We ran DFT-PBEsol on CoPS (Pmn21) (-2% uniaxial strain along [100]) and found that its volume is 12.9 Å³/atom. When rhombohedral Au3AgZn4 intermetallic (No. 166) (at 5 gigapascals) is calculated with r²SCAN+SOC, the volume is 15.0 Å³/atom.